formula & symmetry & system & functional & remark & result \\
\hline
ordered Mg$_{0.5}$Zn$_{0.5}$Te & P$\bar{4}$m2, No. 115 & interstitial hydrogen atom (H$_{\mathrm{i}}$) & DD-RSH-CAM & - & trap level E$_{t}$ − E$_{v}$ (+1/-1) 1.46 eV; trap depth E$_{c}$ − E$_{t}$ (+1/-1) 1.66 eV \\
TiVP & Pnma, No. 62 & (100)-oriented surface, terminated by Ti over Ti and, on the other side, terminated by V over 2 P & DFT-r2SCAN & - & mean specific surface energy 2.84 J/m²; azimuthally averaged mean surface stress (tensile > 0) 1.6 N/m \\
LaVGe$_{3}$ & P6$_{3}$/mmc, No. 194 & (10$\bar{1}$1)-oriented surface, terminated by 2 Ge over V & DFT-r2SCAN & - & work function φ 4.73 eV \\
Ti$_{6}$O$_{2}$N & P$\bar{3}$1m, No. 162 & - & DFT-r2SCAN & - & volume 12.1 A^3/atom \\
Cu2GaAlSe2S2 & C2 & N on Se's site & r2SCAN with HSE06 band edges & further charges may be stable & number of unpaired electrons in the 0 charge state 1; number of unpaired electrons in the -1 charge state 0.00 \\
BaNb$_{0.5}$Ti$_{0.5}$O$_{3}$ & Pm$\bar{3}$m, No. 221 & random alloy & DFT-r2SCAN & - & formation energy -3.27 eV per atom \\
Bi$_{2}$WO$_{6}$ & Aea2, No. 41 & neutral vacant oxygen site (Va$_{\mathrm{O}}$), 8b site (0.23, 0.25, 0.71), under O-rich conditions & DFT-r2SCAN & - & defect formation energy without geometry optimisation 4.18 eV; change in total magnetic moment 0.0 μB \\
BaCuSF & P4/nmm, No. 129 & fluorine-on-sulfur antisite (F$_{\mathrm{S}}$), growth conditions giving the lowest defect formation energy & r2SCAN with HSE06 band edges & further charges may be stable & defect formation energy at mid-gap 1.95 eV \\
brannerite CdV$_{2}$O$_{6}$ & - & indium replacing cadmium (In$_{\mathrm{Cd}}$) & DFT-HSE06 & further charges may be stable & trap level E$_{t}$ − E$_{v}$ (+1/0) 2.53 eV; trap depth E$_{c}$ − E$_{t}$ (+1/0) 1.16 eV \\
CdGaSbS & R3m, No. 160 & fluorine replacing sulfur (F$_{\mathrm{S}}$) & DFT-HSE06 & - & trap level E$_{t}$ − E$_{v}$ (+1/-1) 0.75 eV; trap depth E$_{c}$ − E$_{t}$ (+1/-1) 0.16 eV \\
rutile GeO2 & P42/mnm & Al on Ge's site next to Al on Ge's site & DFT-r2SCAN & - & pair binding energy (Al$_{\mathrm{Ge}}^{-1}$ + Al$_{\mathrm{Ge}}^{-1}$ -> (Al$_{\mathrm{Ge}}$-Al$_{\mathrm{Ge}}$)$^{-2}$, energy cost of separating the pair) -0.38 eV \\
MoPt2Si3 & Pmc21 & (120) surface, ending in Si over Mo & DFT-r2SCAN & - & outward relaxation of surface Si atoms relative to the slab center -0.26 Å \\
Y$_{2}$Mo$_{3}$Si$_{4}$ & P2$_{1}$/c, No. 14 & (001)-oriented surface, terminated by Mo over Y and, on the other side, terminated by Y over 2 Si & DFT-r2SCAN & - & mean specific surface energy 2.19 J/m²; azimuthally averaged mean surface stress (tensile > 0) 2.2 N/m \\
SrCa2O3 & P-3m1 & Sr vacancy & r2SCAN with HSE06 band edges & - & zero-phonon line energy E$_{ZPL}$ for capture of an electron by the defect with charge -1 3.75 eV; Franck–Condon shift for electron capture at charge -1 0.93 eV; avg. phonon energy (e⁻ capture at q = -1) 45 meV; lower limit of the Huang-Rhys parameter for electron capture at q = -1 20.5; classical nonradiative multiphonon (NMP) barrier for electron capture in charge state -1 2.14 eV; peak emission energy E$_{em}$ for electron capture at charge -1 (if radiative) 2.82 eV \\
Ni(IO$_{3}$)$_{2}$·2H$_{2}$O & Pbca, No. 61 & - & r2SCAN+rVV10 & - & ionisation energy of the monolayer 6.19 eV; single-layer electron affinity 3.18 eV; monolayer thickness between outermost atomic centers 4.89 Å; d$_{interlayer}$ (bulk) 5.99 Å; shortest distance between atoms in adjacent layers 1.73 Å \\
Rb2Pt(CN)4 & Imma & (101) surface, ending in N over Rb, from the bulk band edges & DFT-r2SCAN & - & ionization potential 6.10 eV \\